Computed values

With r2SCAN+rVV10, we obtain for an O atom (in C7H9O3Ru; bonded to O and C; one of 2 alike) of the adsorbed product of the step O-Ru(EtCp)* + O3 → O-Ru(EtCpO3)* (earlier: Ru(EtCp)(dmpd) binds at O-H and loses dmpd as Hdmpd; dmpd = 2,4-dimethylpentadienyl) on α-cristobalite SiO2(101) with 4.9 single silanols per nm² (coverage 0.61 per nm²) (remark: the product may have lower forms) a d(O–O) of 1.44 Å, a r(O-C) of 1.44 Å and a height z (z = 0 at the top heavy atom of the adsorbate-free surface) of 2.2 Å.
With PBEsol at r2SCAN's lattice, we obtain for interstitial O complexed with interstitial O (O(i)–O(i)) in ferroelectric orthorhombic hafnia (q = +2, 3-coordinate O site, point group C1) a bond length O-O (the 3rd shortest at the defect) of 1.478 Å, a 2nd shortest O-O bond at the defect site of 1.459 Å and a d_min(O–O) at the defect of 1.456 Å.
Calculations on an O atom (in C4H10AlO4; bonded to O and C) of the adsorbed product of the step O-AlMe(OiPr)* + O3 → O-AlMe(OCMe2-OOOH)* (earlier: AlMe2(OiPr) monomer binds at O-H and loses Me as CH4) on hydroxyl-terminated α-Al2O3(0001) at a bridging OH coverage of 15.3 nm⁻² (surface coverage 0.73 nm⁻²) with r2SCAN+rVV10 (remark: the product may have lower forms) yield a d(O–O) of 1.42 Å, a r(O-C) of 1.47 Å and a height z (z = 0 at the top heavy atom of the adsorbate-free surface) of 4.2 Å.
Calculations on interstitial O complexed with Ga-site Ge (O(i)–Ge(Ga)) in monoclinic gallium(III) oxide (charge state +1, 6-fold coordinated Ga site and 3-fold coordinated O site, C1 symmetry) with HSE06 at r2SCAN's lattice yield an O-O bond distance at the defect site of 1.400 Å.